a 5-layer stack of WS2 in AbA BcB CaC AcA CbC stacking (site letters run upward through the stack, cations lowercase and anions uppercase) was studied in r²SCAN+rVV10 (remark: not checked against measurements), where its mean electrostatic potential at the atomic positions in layer 2 referenced to that in layer 1 (bottom layer counted first) equals -46.6 mV, its number of electrons transferred per unit area from layer 1 to layer 2 above it equals 1.64 ×10¹² cm⁻², its mean electrostatic potential at the atomic positions in layer 3 referenced to that in layer 2 (bottom layer counted first) equals -55.0 mV, its number of electrons transferred per unit area from layer 2 to layer 3 above it equals 1.70 ×10¹² cm⁻², its mean electrostatic potential at the atomic positions in layer 4 referenced to that in layer 3 (bottom layer counted first) equals -0.7 mV and its number of electrons transferred per unit area from layer 3 to layer 4 above it equals -0.05 ×10¹² cm⁻². Within rev-vdW-DF2, a 5-layer stack of BN in Ab Ca Bc Cb Ba stacking (site letters run upward through the stack, cations lowercase and anions uppercase) (remark: not checked against measurements) is found to have a mean electrostatic potential at the atomic positions in layer 2 referenced to that in layer 1 (bottom layer counted first) of -108.2 mV, a mean electrostatic potential at the atomic positions in layer 3 referenced to that in layer 2 (bottom layer counted first) of -137.1 mV, a mean electrostatic potential at the atomic positions in layer 4 referenced to that in layer 3 (bottom layer counted first) of -1.4 mV and a mean electrostatic potential at the atomic positions in layer 5 referenced to that in layer 4 (bottom layer counted first) of 105.0 mV. a 5-layer stack of WSe2 in AbA BcB CbC BaB AbA stacking (sites lettered from the bottom, anions in capitals) was studied in rev-vdW-DF2 (remark: not checked against measurements), where its mean electrostatic potential at the atomic positions in layer 2 referenced to that in layer 1 (bottom layer counted first) equals -41.9 mV, its mean electrostatic potential at the atomic positions in layer 3 referenced to that in layer 2 (bottom layer counted first) equals -1.5 mV, its mean electrostatic potential at the atomic positions in layer 4 referenced to that in layer 3 (bottom layer counted first) equals -51.8 mV and its mean electrostatic potential at the atomic positions in layer 5 referenced to that in layer 4 (bottom layer counted first) equals -10.8 mV. Within rev-vdW-DF2 with spin-orbit coupling, a van der Waals stack of 4 MoS₂ monolayers in the sequence AbA–BaB–AbA–BaB (site letters run upward through the stack, cations lowercase and anions uppercase) (remark: not checked against measurements) is found to have a mean electrostatic potential at the atomic positions in layer 2 referenced to that in layer 1 (bottom layer counted first) of 8.7 mV, a mean electrostatic potential at the atomic positions in layer 3 referenced to that in layer 2 (bottom layer counted first) of 0.0 mV and a mean electrostatic potential at the atomic positions in layer 4 referenced to that in layer 3 (bottom layer counted first) of -8.7 mV.